{"formula": "wurtzite gallium mononitride", "case": "N vacancy defect adjacent to a Ga vacancy defect, charge +1, spin 1/2, about C1 symmetry, nucleus: Ga with 4 N at 1.92 to 1.95 Å, 1.92 Å from the atom with the most spin", "xc": "HSE06", "quadrupole coupling eQVzz/h of ⁶⁹Ga [MHz]": -12.1, "field-gradient asymmetry η": 0.21, "net spin on the atom (in its Voronoi cell) [electrons]": -0.004, "net s spin on the atom (in its PAW sphere) [electrons]": -0.006, "net p spin on the atom (in its PAW sphere) [electrons]": -0.010, "net d spin on the atom (in its PAW sphere) [electrons]": 0.010}